DFT results

zinc-blende AlAs [F-43m], Cu substituting for Al, 1 in 16 | MACE-MPA-0 (machine-learned potential) | energy of substitution 1.9 eV
Y4S3O4 [Amm2], N substituting for O (site 2 of 3), 1 in 12 | r2SCAN meta-GGA | energy of substitution 6.0 eV
rhombohedral NdOF [R-3m] | LDA+U | maximum local spin moment 2.851 Bohr magnetons
trigonal InYAl2N4 [P3m1, No. 156], neutral In self-interstitial (In_i), +3% biaxial strain in the (0001) plane of the ordered structure, 32-atom supercell, referenced to the pure elements | PET-OMat-S (machine-learned potential) | formation energy E_f 4.1 eV
InSiO3 [P-31m], (11-20) surface, 9.5 Å film | mBEEF (remark: doubtful: it includes the strain energy of another functional's geometry) | surface formation energy 0.9 J/m^2
tetragonal FeCo3Ga4 [P4/mmm, No. 123], Ga-site Al (AlGa) (next to 4 Co and 4 Fe), 6.25% Al substitution | r2SCAN meta-GGA (remark: doubtful) | lattice constant a 2.834 angstrom | c-axis lattice parameter 11.92 angstrom | average nearest-neighbor distance at the 8-coordinate dopant site 2.540 angstrom | ΔV_atom/V_atom -0.077 %
monoclinic ordered InAs0.2Sb0.8 [Cm, No. 8] | DFT-LDA | calculated gap between the highest occupied and lowest unoccupied levels 0.017 eV
Cd5Se2Te3 [Imm2], (100) surface, 9.0 Å film | HSE06 hybrid DFT | surface formation energy 0.2 J/m^2
hexagonal Sc3Cu3SiGe2 [P-62m, No. 189], (10-10) face, 16.7 Å thick | DFT-LDA | electron work function 3.3 eV
MgYScAl [F-43m], (110) surface, 7.5 Å film | DFT-LDA | density of electronic states g(E) within roughly 0.2 eV on either side of the Fermi level 0.915 states/eV per atom
orthorhombic CuZn3Ga [Cmcm, No. 63] | DFT (PBEsol) | volume per atom 14 Å3/atom
monoclinic MnGeO3 [C2/c, No. 15], (001) face, 10.3 Å thick | HISS (remark: not the ground state) | electron affinity (EA) 3.5 eV
orthorhombic La3Pt3Ni [Imm2, No. 44] | PET-OMat-S (machine-learned potential) | volume per atom 24 Å3/atom
rhombohedral Zr2InC [R-3m, No. 166] | DFT-LDA | density of electronic states g(E) within roughly 0.4 eV on either side of the Fermi level 0.372 states/eV per atom
La3Pt4 [R-3], Lu substituting for La, 1 in 12 | DFT (PBEsol) | energy of substitution -0.1 eV
monoclinic LaAlTa2O8 [Cm, No. 8], O-site F (FO) (site 4 of 8), 12.5% F substitution | AM05 (remark: doubtful) | total spin magnetic moment of the cell 0.307 Bohr magnetons | maximum local spin moment 0.045 Bohr magnetons
tetragonal Ta2Ni3 [P4/nmm, No. 129] | r2SCAN+SOC | calculated band-gap energy 0.0 eV
tetragonal ordered Cs1.5K0.5S [P-4m2, No. 115], neutral Cs-on-K antisite (CsK), 24 atoms per supercell | TASK | calculated largest energy gap near the Fermi level 4.540 eV | calculated gap between the highest occupied and lowest unoccupied levels 4.540 eV
trigonal Pt2Si [P31m, No. 157], Pt-site Al (AlPt) (11-fold site), 1 of 18 replaced | DFT (PBEsol) (remark: doubtful: the cell's symmetry or starting geometry may have kept it from a lower structure) | energy of substitution 0.0 eV
monoclinic Ti2TaSiGe5 [C2, No. 5] | r2SCAN meta-GGA | incompressibility 143 GPa
PdNiGa [P4/nmm] | DFT (PBEsol) | density of electronic states g(E) within roughly 0.4 eV on either side of the Fermi level 0.669 states/eV per atom
BaPt2GeBi [P21/m], (100) surface, 14.3 Å film | DFT (PBEsol) | surface formation energy 0.7 J/m^2
BaCdOPo [P63mc] | DFT (PBEsol) (remark: doubtful) | static dielectric constant 15
Heusler TiCo2Al [Fm-3m, No. 225], (110) face, 4.1 Å thick | PBEsol+DMFT | largest persistent d-electron local moment in the paramagnet 0.155 Bohr magnetons | highest instantaneous on-site magnetic moment of the d electrons 1.605 Bohr magnetons | quasiparticle mass enhancement 1.316
tetragonal Ir4Zn3Si [I4/mmm, No. 139], Zn-site In (InZn) (14-fold site), 1 of 12 replaced | r2SCAN+D3(BJ)+SOC | density of electronic states g(E) within roughly 0.4 eV on either side of the Fermi level 0.264 states/eV per atom
ZnIn2S4, Pb substituting for In (4-fold site) in a sheet, 1 in 8 | r2SCAN meta-GGA (remark: doubtful: the moment doesn't fit the electron count, so bands are partly filled on this k-mesh) | total spin magnetic moment of the cell 0.556 Bohr magnetons | maximum local spin moment 0.096 Bohr magnetons
monoclinic YHOS [P21/m, No. 11] | r2SCAN+D3(BJ)-ATM | calculated minimum direct band gap 3.446 eV
monoclinic ZrNbSn2Te4Se4 [Pm, No. 6] | r2SCAN+D3(BJ) | volume per atom 29 Å3/atom
monoclinic SrRhBi [P21/m, No. 11], (100) face, 10.9 Å thick | r2SCAN meta-GGA | density of electronic states g(E) within roughly 0.2 eV on either side of the Fermi level 0.391 states/eV per atom
hexagonal Mg3Y3Au2Ga [P-62m, No. 189], (10-10) face, 19.7 Å thick | HSE06 hybrid DFT | calculated band-gap energy 0.0 eV
trigonal Sr3HfFe2O9 [P-3m1, No. 164], Fe-site Mn (MnFe), 1 of 6 replaced | HSE06 hybrid DFT | calculated largest energy gap near the Fermi level 0.768 eV | total spin magnetic moment of the cell 23 Bohr magnetons
trigonal Au3Cu5Sn8 [P-3m1, No. 164] | r2SCAN+SOC | density of electronic states g(E) within roughly 0.4 eV on either side of the Fermi level 0.322 states/eV per atom